{"formula": "NiAs-type BaO", "sg": "P63/mmc", "case": "-3% biaxial strain in the (11-20) plane", "xc": "HSE06", "unit cell dimension a [Å]": 3.725, "unit-cell parameter c [Å]": 6.397, "crystallographic density Dx [g cm⁻³]": 6.438, "average nearest-neighbor distance [Å]": 2.655, "min. O–1NN distance [Å]": 2.655, "maximum first-shell O–neighbour separation r_max [Å]": 2.732, "expt.": "unstrained BaO (Fm-3m): density 5.992 g/cm³"}
{"formula": "WSi", "sg": "No. 198", "xc": "PBEsol", "V/N [Å³ per atom]": 14.2}
{"formula": "RaSrF2", "sg": "No. 166", "xc": "r2SCAN+rVV10", "D(E) averaged from about 0.2 eV below to about 0.2 eV above EF [states/eV per atom]": 0.234, "mean Fermi velocity ⟨vF⟩ [10⁵ m/s]": 2.916}
{"formula": "HfTiSi2O8", "sg": "I-4m2", "xc": "LDA", "formation energy from the elements [eV atom⁻¹]": -3.41}
{"formula": "Li2LaBiTe4", "sg": "No. 10", "case": "same cell size and shape as Li2YBiTe4", "xc": "r2SCAN", "average nearest-neighbor distance [Å]": 3.039, "mean distance between the lanthanum site and the 6 closest atoms [Å]": 3.192}
{"formula": "Ga6Se5S", "sg": "No. 156", "xc": "LDA", "hole eff. mass (directional harmonic avg.) [m_e]": 0.203, "GH [GPa]": 21.18, "polycrystalline Young's modulus (Hill) [GPa]": 52.86, "elastic tensor component C11 [GPa]": 105.8, "elastic tensor component C12 [GPa]": 29.50}
{"formula": "Ta3W5", "sg": "No. 65", "xc": "AM05", "V/N [Å³ per atom]": 16.1}
{"formula": "FeCo4", "sg": "No. 166", "case": "same cell size and shape as IrCo4", "xc": "PET-OMat-S (machine-learned potential)", "lowest optical phonon frequency at Γ (imaginary shown as negative) [1/cm]": 64.32}
{"formula": "NbTa2Ru3", "sg": "Cmmm", "xc": "r2SCAN+rVV10", "remark": "doubtful: the cell and its end members may not have kept one structure", "enthalpy of mixing ΔH_mix from the Cmmm end members NbTa5 and NbRu5 [meV atom⁻¹]": -211.6}
{"formula": "Mg2Pb2SnS5", "sg": "R3m", "case": "at 3 GPa", "xc": "PET-MAD-S 1.6 (machine-learned potential)", "V/N [Å³ per atom]": 21.6}
{"formula": "CsRbK2Au2Sb2", "sg": "No. 6", "case": "(001) in-plane biaxial strain of -1.5%", "xc": "PET-MAD-S 1.6 (machine-learned potential)", "V/N [Å³ per atom]": 36.7}
{"formula": "BaMoO4", "sg": "No. 141", "xc": "LDA", "remark": "doubtful", "hole eff. mass (directional harmonic avg.) [m_e]": 2.510}
{"formula": "Ba2AsI", "sg": "No. 166", "xc": "r2SCAN", "crystallographic density Dx [g cm⁻³]": 4.687, "average nearest-neighbor distance [Å]": 3.383, "unit cell dimension a [Å]": 4.841, "unit-cell parameter c [Å]": 24.95, "mean distance between the arsenic site and the 6 closest atoms [Å]": 3.268}
{"formula": "RbLiSnCl6", "sg": "No. 149", "case": "at 3 gigapascals", "xc": "PBEsol", "V/N [Å³ per atom]": 25.4}
{"formula": "HfTi2", "sg": "No. 187", "xc": "MACE-MPA-0 (machine-learned potential)", "formation energy from the elements [eV atom⁻¹]": 0.09}
{"formula": "MgGa", "sg": "No. 63", "xc": "PBEsol", "crystallographic density Dx [g cm⁻³]": 4.133, "average nearest-neighbor distance [Å]": 2.736, "unit cell dimension a [Å]": 3.300, "cell parameter along the b axis [Å]": 10.55, "unit-cell parameter c [Å]": 4.338, "mean distance between the gallium site and the 11 closest atoms [Å]": 2.927}
{"formula": "KFeF6", "sg": "No. 166", "xc": "r2SCAN", "remark": "without LO-TO splitting", "highest optical phonon frequency at Γ [1/cm]": 680}
{"formula": "Nb2AlC", "sg": "No. 166", "case": "(0001) in-plane biaxial strain of +3%", "xc": "PET-MAD-S 1.6 (machine-learned potential)", "energy difference ΔE with respect to the unstrained lattice [meV atom⁻¹]": 21.08, "half-trace of the in-plane stress tensor (compression negative) [GPa]": 7.699}
{"formula": "Au2Tl2I3Br5", "sg": "No. 1", "xc": "HSE06", "calculated band-gap energy [eV]": 1.03}
{"formula": "KSO4", "sg": "No. 2", "xc": "BEEF-vdW", "formation energy from the elements [eV atom⁻¹]": -1.53, "expt.": "formation enthalpy -458.3 kcal/mol for K2S2O8 (triclinic)"}
{"formula": "CuGaCl4", "sg": "No. 82", "case": "(001) in-plane biaxial strain of +1%", "xc": "DD-r2SCANH", "calculated Eg (direct) [eV]": 5.648}
{"formula": "Ga5AlP4As2", "sg": "P3m1", "case": "+2% uniaxial strain along [11-20]", "xc": "GFN1-xTB (tight binding)", "remark": "without LO-TO splitting", "highest optical phonon frequency at Γ [1/cm]": 384}
{"formula": "SrAlGaPo4", "sg": "No. 23", "xc": "PBEsol", "remark": "without LO-TO splitting", "highest optical phonon frequency at Γ [1/cm]": 279}
{"formula": "TiNb2CN2", "sg": "No. 156", "xc": "BEEF-vdW", "remark": "doubtful: the cells may be in different spin or electronic states, so their differences needn't come from the stated change", "D(E) averaged from about 0.2 eV below to about 0.2 eV above EF [states/eV per atom]": 0.497}